Computed values

Task: estimate the r2SCAN+rVV10 result for Tl3Hg2PaSe6 (space group C2/m).
Answer: electron occupation of the 5f subshell per protactinium atom 1.7, VBM-referenced center of mass of the occupied Pa 5f partial DOS -1.10 eV, electron occupation of the 4p subshell per selenium atom 4.5 and VBM-referenced center of mass of the occupied Se 4p partial DOS -2.08 eV

Task: estimate the r2SCAN result for tetragonal Al<sub>3</sub>InZn<sub>4</sub>La<sub>2</sub> (space group No. 115).
Answer: average imaginary part of the interband relative permittivity (800–2500 nm) 26

Q: What does r2SCAN give for olivine-type Ca<sub>2</sub>GeO<sub>4</sub>?
A: The electron effective mass is 0.48 mₑ.

Q: What does r2SCAN give for monoclinic BiGd<sub>3</sub>O<sub>3</sub> (space group No. 12)?
A: The stiffness coefficient c<sub>11</sub> is 146 GPa, the stiffness coefficient c<sub>12</sub> is 76.1 GPa, the stiffness coefficient c<sub>13</sub> is 58.4 GPa, the stiffness coefficient c<sub>22</sub> is 186 GPa, the stiffness coefficient c<sub>23</sub> is 76.6 GPa and the stiffness coefficient c<sub>33</sub> is 139 GPa.

Q: What does r2SCAN+rVV10 give for orthorhombic SbTe<sub>2</sub> (space group No. 64)?
A: The CIELAB lightness L* is 82, the redness (a*) is -1, the colour coordinate b* is 2 and the C* (CIELAB color) is 2.

Task: estimate the r2SCAN result for tetragonal CuPt<sub>9</sub>Nb<sub>2</sub> (space group No. 123).
Answer: volume-normalised absorption cross-section of a small spherical particle in water over 400–700 nm 7.9 μm²/μm³ and volume-normalised absorption cross-section of a small spherical particle in water over 700–1350 nm 2.5 μm²/μm³

Task: estimate the r2SCAN result for hexagonal Al<sub>3</sub>Pt<sub>2</sub>IrZr<sub>3</sub> (space group No. 189).
Answer: real part of the relative permittivity at 633 nm 2.5 and optical dielectric constant (imaginary part, 633 nm) 19

Task: estimate the r2SCAN result for tetragonal Ir<sub>2</sub>ThGe<sub>2</sub> (space group No. 129).
Answer: electron occupation of the 4s subshell per germanium atom 1.3, Ge 4s-band center vs. E<sub>F</sub> (occupied states) -9.58 eV, electron occupation of the 4p subshell per germanium atom 2.7 and Ge 4p-band center vs. E<sub>F</sub> (occupied states) -4.10 eV

Task: estimate the r2SCAN+rVV10 result for monoclinic MgCaBr<sub>4</sub> (space group No. 10).
Answer: effective electron mass in the b direction 0.33 mₑ, effective mass of electrons at an angle of 10° to the normal of the (100) plane 0.38 mₑ and m<sub>e</sub>* at 10° from c 0.55 mₑ

Q: What does r2SCAN+rVV10 shifted to the HSE06 gap give for monoclinic PbSrBr<sub>4</sub> (space group No. 10)?
A: The threshold energy for direct absorption of 1 per micrometer is 4.33 eV, the calculated optical absorption onset relative to E<sub>g</sub> is 0.28 eV, the threshold energy for direct absorption of 10 per micrometer is 4.88 eV, the direct optical absorption coefficient α at λ = 589 nm is 0.00 per μm and the ideal solar cell efficiency η (thickness L = 0.5 μm, direct absorption) is 0.0 %.

Task: estimate the r2SCAN+rVV10 result for orthorhombic NbRb<sub>3</sub>Po<sub>2</sub>Se<sub>2</sub> (space group No. 42).
Answer: calculated direct band gap with SOC 1.10 eV

Task: estimate the r2SCAN result for tetragonal Ta<sub>2</sub>BaNa<sub>2</sub>O<sub>7</sub> (space group No. 139).
Answer: volume per atom 13.6 Å^3/atom

Q: What does r2SCAN give for cubic ZnPtNiZr (space group No. 216)?
A: The electron occupation of the 4d subshell per zirconium atom is 3.3, the Zr 4d-band center vs. E<sub>F</sub> (occupied states) is -3.04 eV, the electron occupation of the 3d subshell per nickel atom is 8.9, the Ni 3d-band center vs. E<sub>F</sub> (occupied states) is -1.97 eV, the electron occupation of the 5d subshell per platinum atom is 9.0 and the Pt 5d-band center vs. E<sub>F</sub> (occupied states) is -4.05 eV.

Task: estimate the r2SCAN result for Y4GaSn3 (space group Pmm2).
Answer: volume-normalised absorption cross-section of a small spherical particle in water over 400–700 nm 14 μm²/μm³ and volume-normalised absorption cross-section of a small spherical particle in water over 700–1350 nm 7.8 μm²/μm³

Q: What does r2SCAN give for orthorhombic Pt<sub>3</sub>Eu<sub>2</sub>Si<sub>5</sub> (space group No. 72)?
A: The electron occupation of the 3p subshell per silicon atom is 2.7 and the Si 3p-band center vs. E<sub>F</sub> (occupied states) is -4.09 eV.

Q: What does r2SCAN give for tetragonal RuCoLaB<sub>2</sub> (space group No. 119)?
A: The ρλ along the worst axis is 31.1 ×10⁻¹⁶ Ω m².

Task: estimate the r2SCAN+rVV10 result for Y2SnSe (space group I41/amd).
Answer: yttrium 4d density of states at the Fermi energy per eV per yttrium atom 0.20, tin 5s density of states at the Fermi energy per eV per tin atom 0.001, tin 5p density of states at the Fermi energy per eV per tin atom 0.20 and selenium 4p density of states at the Fermi energy per eV per selenium atom 0.040

Task: estimate the r2SCAN result for hexagonal Co<sub>7</sub>B<sub>3</sub> (space group No. 186).
Answer: incompressibility 252 GPa

Q: What does HSE06 give for orthorhombic CaCN<sub>2</sub> (space group No. 62)?
A: The calculated minimum direct band gap is 5.53 eV and the calculated electronic band gap E<sub>g</sub> with SOC included is 5.39 eV.

Q: What does r2SCAN give for hexagonal InCuTm (space group No. 189)?
A: The density of states at the Fermi level is 0.34 per eV per atom.

Q: What does r2SCAN+rVV10 give for rhombohedral HfY<sub>3</sub>Rb<sub>3</sub>S<sub>8</sub> (space group No. 166)?
A: The ΔE<sub>hull</sub> is 3 meV/atom, the crystal binding energy relative to isolated atoms is 5.23 eV/atom, the theoretical density is 3.81 g/cm³ and the formation energy per atom including spin-orbit coupling is -2.112 eV/atom.

Q: What does r2SCAN+rVV10 give for rhombohedral CdCa<sub>4</sub>Se<sub>5</sub> (space group No. 166)?
A: The heat of formation is -1.99 eV/atom.

Task: estimate the r2SCAN+rVV10 result for triclinic C<sub>16</sub>H<sub>8</sub>Br<sub>4</sub>I<sub>3</sub>S<sub>12</sub> (space group No. 2).
Answer: unscreened Drude ħω_p 0.74 eV, minimum unscreened plasma energy over polarizations 0.05 eV, lowest bulk plasmon energy 0.48 eV, onset of interband transitions 1.12 eV, width of the transparency window above the plasmon 0.64 eV and solar energy absorption of an opaque layer 82 %

Q: What does r2SCAN give for tetragonal Al<sub>8</sub>Cu<sub>4</sub>Ba (space group No. 139)?
A: The absolute value of the nuclear quadrupole coupling constant of copper is 11.2 MHz and the highest-frequency Cu NQR line is 5.98 MHz.

Q: What does r2SCAN+U+rVV10 give for RbTl2WCl8 (space group P2/m)?
A: The effective mass of holes in a direction inclined at 3° to [101] is 0.68 mₑ, the effective mass of holes in the b direction is 0.93 mₑ and the effective mass of holes in a direction inclined at 16° to [10−1] is 16 mₑ.

Task: estimate the r2SCAN+SOC result for Li2GeTeO6 (space group R3).
Answer: valence-band spin splitting 1 meV and spin-splitting energy ΔE (CB) 0.00 meV

Q: What does r2SCAN give for orthorhombic Ga<sub>9</sub>Ir<sub>3</sub>Sc<sub>2</sub> (space group No. 63)?
A: The electron occupation of the 4p subshell per gallium atom is 2.2 and the Ga 4p-band center vs. E<sub>F</sub> (occupied states) is -4.10 eV.

Q: What does r2SCAN+rVV10 give for C5H6N4O (space group P21/c)?
A: The average partial charge on carbon by Bader partitioning is 0.69 e, the average partial charge on hydrogen by Bader partitioning is 0.31 e, the average partial charge on oxygen by Bader partitioning is -0.82 e and the average partial charge on nitrogen by Bader partitioning is -1.13 e.

Q: What does r2SCAN+U give for rhombohedral Fe<sub>2</sub>BiCaO<sub>6</sub> (space group No. 146)?
A: The magnitude of the Fe spin magnetic moment with spin-orbit coupling is 3.89 Bohr magnetons, the magnitude of the O spin magnetic moment with spin-orbit coupling is 0.12 Bohr magnetons and the net spin moment with SOC is 0.98 μB per formula unit.

Q: What does r2SCAN+rVV10 give for SrCe3S6 (space group P21/m)?
A: The NN Ce–S separation is 2.72 angstrom and the NN Sr–S separation is 3.07 angstrom.

Q: What does r2SCAN+rVV10 give for monoclinic WTl<sub>2</sub>Cl<sub>8</sub> (space group No. 12)?
A: The thallium electric field gradient (V<sub>zz</sub>) is 22.6 ×10²¹ V/m², the Tl quadrupolar asymmetry parameter η<sub>Q</sub> is 0.26, the tungsten electric field gradient (V<sub>zz</sub>) is 10.3 ×10²¹ V/m² and the W quadrupolar asymmetry parameter η<sub>Q</sub> is 0.77.

Q: What does r2SCAN give for CrMnAlB2 (space group Amm2) (remark: With all its spins parallel, the crystal lies 59 meV per spin above this order in r2SCAN, which is far less than in the model. So its spins don't follow the model, and none of these values can be relied on)?
A: The avg. spin mag. moment per Cr (own + induced) is 0.51 Bohr magnetons and the avg. spin mag. moment per Mn (own + induced) is 1.76 Bohr magnetons.